## Si2N2O (Cmc21), (010) surface, 11.1 Å film
GGA-PBE results
E_vac − E_CBM: 3.5 eV